DFT results

Ag3Cd (Pm-3m) was studied in MS2, where its density of states within about 0.2 eV of the Fermi level equals 0.271 states/eV per atom and its mean Fermi velocity equals 12.74 10⁵ m/s.
ZnAl2S4 (P-3m1) was studied in rev-vdW-DF2, where its formation energy equals -1.04 eV per atom.
Within SevenNet-l3i5 (machine-learned potential), BaGa4O7 (Pmn21) is found to have a volume of 15.1 Å³ per atom.
Ba2LaTaO6 (R-3) ((11-20) in-plane biaxial strain of -1.5%) was studied in SevenNet-l3i5 (machine-learned potential), where its volume equals 16.3 Å³ per atom.
Pt2Cu3Ga2 (R3m) (-1.5% uniaxial strain along [0001]) was studied in r2SCAN, where its mean transverse strain equals 0.543 %.
CsO3Cl (R3m) was studied in AM05, where its formation energy equals -0.89 eV per atom. Experiment gives it a formation enthalpy of -407 kJ/mol (hexagonal).
Within vdW-DF3-opt1, CrP2 (P-6m2) is found to have a lowest optical phonon at the zone centre (negative if imaginary) of 297.6 cm⁻¹.
Within r²SCAN+D3(BJ), BiSeBr (P63mc) is found to have a volume of 31.7 Å³ per atom.
Within MACE-MPA-0 (machine-learned potential), LaYAl2O6 (P-3m1) is found to have a volume of 12.9 Å³ per atom.
Within HSE06+D3, CI4 (I-42m) (uniaxially strained by +0.8% along [110]) is found to have a calculated band gap of 2.15 eV.
CrFeB4 (P6/mmm) was studied in HSE06 (remark: doubtful: it relaxed to a cell whose proportions differ from the given one's by over 8%), where its volume equals 8.1 Å³ per atom.
Within r²SCAN+SOC, V7Ir (I4/mmm) is found to have a density of states within about 0.2 eV of the Fermi level of 0.897 states/eV per atom.
CuScTe2 (Pm) (on the lattice of CuAlTe2) was studied in LDA, where its calculated band gap equals 0.96 eV.
Ti3Hf3C4 (P3m1) was studied in HSE06, where its density of states within about 0.2 eV of the Fermi level equals 0.236 states/eV per atom.
Within MACE-MPA-0 (machine-learned potential), NaCaPbNbO6 (F-43m) is found to have a formation energy of -2.10 eV per atom.
Zn5HgS6 (P1) (at the lattice parameters of Zn5HgSe6) was studied in r2SCAN, where its onset of strong absorption (10 per μm) equals 3.166 eV, its reflectance at 589 nm equals 21.55 %, its refractive index at 589 nm equals 2.710, its extinction coefficient at 589 nm equals 0.228, its refractive index at 193 nm equals 2.598 and its extinction coefficient at 193 nm equals 2.067.